First-principles data

Bi4IrO9 in R3; r2SCAN meta-GGA; crystallographic density D_x 9.91 g/cc; cohesive energy 3.98 eV atom⁻¹
SrTaSO7 in P-1; r2SCAN meta-GGA; maximum local magnetic moment 0.56 μB; saturation magnetization 0.00 T; energy change from FM to the most stable non-FM ordering -8 meV per magnetic atom
Ni3CuAl4(110) slab in P4/mmm, no spin; r2SCAN meta-GGA; electron work function 4.79 eV
Cs3Mn3GaAsF9 in P2; r2SCAN meta-GGA; formation enthalpy -2.59 eV atom⁻¹
ZrMo2N4 in P2_12_12_1; r2SCAN meta-GGA; magnetic moment per atom 0.00 Bohr magnetons per atom
SrCaAu2As2 in Pnnm; r2SCAN with spin-orbit coupling; E_inv (r2SCAN, negative for inverted bands) -0.84 eV
Sc2MnAlBi in P2_1; r2SCAN+rVV10; volume per atom 21.8 Å³ per atom
FeAg in P4/mmm, double counting: fixed, bands: pbesol, kelvin: 600; PBEsol+DMFT at 600 K with a fixed double counting; DMFT magnetic-ion character of the band-edge states (lesser of the two edge values, 0 if there is no gap or a broad band defines it) 0.00 %; mean persistent Fe moment (DMFT) 2.67 μB
Y3RuSb6 in P2_1/c; r2SCAN+rVV10; formation enthalpy -0.85 eV atom⁻¹
PdGa2O5 in C2/m; r2SCAN meta-GGA; magnetic moment per atom 0.00 Bohr magnetons per atom
CaAlIO6 in P312; HSE06 hybrid DFT; calculated bandgap 4.87 eV
Co3CuBeSi3(21-31) slab in R3, no spin; r2SCAN meta-GGA; surface energy σ 2.24 J/m^2
RuWO5 in Pnna; r2SCAN+rVV10; volume per atom 11.0 Å³ per atom
HfCo3(10-11) slab in R-3m; r2SCAN meta-GGA; electron work function 3.82 eV
In2C in I4/mmm; r2SCAN meta-GGA; formation enthalpy 0.68 eV atom⁻¹
Cu2Ni5O8 in P4/mnc; r2SCAN+U; crystallographic density D_x 6.29 g/cc; E_compound − E_competing phases 27 meV atom⁻¹
LiMnMoO4F in C2/c; r2SCAN meta-GGA (remark: not an altermagnet); current spin polarization along the optimal direction 0.00 %; maximum altermagnetic spin splitting 0.00 eV; mean altermagnetic spin-splitting energy ⟨ΔE⟩ 0.000 eV
VZn in Cmmm; r2SCAN meta-GGA; magnetic moment per atom 0.00 Bohr magnetons per atom
Cs2SrFe12O20 in Fm-3; r2SCAN+U; maximum local magnetic moment 3.66 μB; saturation magnetization 0.00 T; energy change from FM to the most stable non-FM ordering -294 meV per magnetic atom
Al4GeC2 in C2/m; r2SCAN meta-GGA; volume per atom 16.4 Å³ per atom
Y3RuO7 in C222_1; r2SCAN meta-GGA; bulk modulus 147 GPa
AgGa6As9 in F-43m; r2SCAN+rVV10; calculated bandgap 0.00 eV
Sc2V5Co6Sb7 in I-4m2; DFT (PBEsol); bulk modulus 140 GPa
Cu2NiCl6 in C2/m; r2SCAN+U; crystallographic density D_x 3.40 g/cc; E_compound − E_competing phases 18 meV atom⁻¹